First-principles data

crystal  space group  case  measured  functional  remark  result
RhSbO4(010) slab  No. 14  film thickness 6.9 Å  -  HSE06  -  CBM depth below vacuum 5.36 eV
InAu2Sb(11-20) slab  No. 187  film thickness 6.5 Å  -  MS-B86bl  -  E_vac − EF 4.46 eV
Na6MgSn2  C2/m  (010) surface, 10.9 Å film  -  PBEsol  -  theoretical VBM–CBM gap 0.00 eV
KVS2O8  No. 148  -  -  HSE06  -  theoretical ε(lowest unoccupied) − ε(highest occupied) 3.349 eV; largest atomic spin magnetic moment 1.684 μB
vacancy-ordered double perovskite rubidium hexabromotitanate(IV)  -  indium dopant on a titanium site, substituted fraction x = 1/4  -  HSE06  doubtful: it includes the strain energy of another functional's geometry  substitution energy 4.17 eV
Ba2Co2SiGe  No. 74  -  -  r2SCAN  doubtful: it includes the strain energy of another functional's geometry  ΔE_mix vs. P4/nmm BaCoSi and P4/nmm BaCoGe 3.637 meV atom⁻¹
IrCoPbO6  No. 149  -  -  LDA  -  near-Fermi-level density of states (DOS, window half-width ≈ 0.4 eV) 0.682 states/eV per atom
RbHgTlCl6(11-20) slab  No. 149  film thickness 10.2 Å  -  HSE06  -  IP 8.24 eV
TaWSe3Te  No. 187  neutral vacant tantalum site, 36-atom supercell, referenced to the pure elements  -  TM  doubtful: it includes the strain energy of another functional's geometry  energy of formation 3.08 eV
Ga5N2PAs2(11-20) slab  No. 160  film thickness 3.6 Å  -  HSEsol  -  theoretical VBM–CBM gap 2.78 eV
ordered W0.5Mo0.5  No. 38  -  -  r2SCAN  -  a 4.474 angstrom; unit cell dimension b 4.461 angstrom; unit cell dimension c 9.483 angstrom; ρ_calc 14.73 g/cc; mean nearest-neighbor separation 2.733 angstrom; shortest interatomic distance 2.733 angstrom
Mn2Ga5  P4/mbm  Ti substituting for Mn, 1 in 12  -  PBEsol  -  near-Fermi-level density of states (DOS, window half-width ≈ 0.4 eV) 0.458 states/eV per atom; near-EF spin polarization -9.76 %; M_tot per cell 22.76 μB; largest atomic spin magnetic moment 2.416 μB
ScNi4As2  P42/mnm  (001) surface, 5.6 Å film  -  HSE06  -  theoretical VBM–CBM gap 0.00 eV
Ru2RhCo3Al6  No. 6  neutral vacant cobalt site (site 2 of 3), 36-atom supercell  -  r2SCAN+rVV10  -  near-Fermi-level density of states (DOS, window half-width ≈ 0.4 eV) 0.351 states/eV per atom
Ba5SrO6  No. 12  -  -  PBEsol  -  hole effective mass (harmonic mean over directions) 0.985 m_e
1T-tantalum diselenide  -  -  TaSe2 (2H, P63/mmc): band gap 0 eV (a metal, no gap)  HSE06+D3(BJ)  -  theoretical VBM–CBM gap 0.00 eV